Calculated properties

| Formula | System | Functional | Remark | pre-reactive complex energy relative to the separated reactants (free molecule and empty glass) [eV] |
|---|---|---|---|---|
| SiCO glass without hydrogen (carbon content 9 at.%, represented by Si<sub>42</sub>C<sub>10</sub>O<sub>64</sub>) | reaction Si-C + CH3OH → Si-OCH3 + H-C of one molecule with one Si-C bond, at one 1.92 Å bond picked as typical, with the attacked Si bonded to 2 O and 2 C, and the leaving C to 4 Si at angles of 100°, 110° and 113° to the bond | rev-vdW-DF2 on r2SCAN+rVV10 geometries | not checked against measurements; the glass is a bond-switching model | -0.56 |